Calculated properties

We ran GW (G0W0 from PBE) on Mo2 Se1 Te3 in P3m1 (remark: doubtful) and found that its calculated band gap is 0.8 eV. We ran DFT-r2SCAN on Ga1 In1 O6 Sc2 in R3 (+1.5% biaxial strain parallel to (0001)) and found that its calculated band gap is 3.8 eV. When Ge3Si3N8 in P-6 is calculated with SevenNet-0 (machine-learned potential), the enthalpy of formation is -0.6 eV/atom. We ran DFT-PBEsol on Cu7 Na1 O4 in C2/m and found that its wavenumber of the lowest-lying optical phonon at the Brillouin zone centre (negative if imaginary) is 31.67 cm-1. When Nb1 Ta5 in P2/m is calculated with DFT-PBEsol, the wavenumber of the lowest-lying optical phonon at the Brillouin zone centre (negative if imaginary) is 63.71 cm-1. We ran DFT-PBEsol on Ge5 Si4 Sn1 in R3m (-0.8% strain applied along the [0001] axis) and found that its volume is 22 Å^3/atom. When rocksalt aluminium nitride (+0.8% biaxial strain parallel to (111)) is calculated with PBE+D4, the wavenumber of the lowest-lying optical phonon at the Brillouin zone centre (negative if imaginary) is 459.5 cm-1. We ran HSE06@PBE on a sheet of ZrSe2 (+1.5% uniaxial strain in its plane, at right angles to a shortest lattice vector) and found that its calculated band gap is 1.3 eV.